At the PBE0-D3(BJ)/SMD//B3LYP-D4 level, the Si(NH<sub>2</sub>)(OH)<sub>2</sub>-NH<sub>2</sub> + H2O reaction in aqueous solution (Si–N cleavage, silicon nitride cluster model) (3 further explicit waters, in pure water, associative path) (remark: this method missed its lab check; the change with temperature is unreliable; ωB97M-V's Si-N barriers are far below those from measured etch rates) shows a log10 of the per-bond transition state theory rate in s⁻¹ at 80 °C in pure H2O of 3.8 and a log10 of the per-bond transition state theory rate in s⁻¹ at 160 °C in pure H2O of 3.8.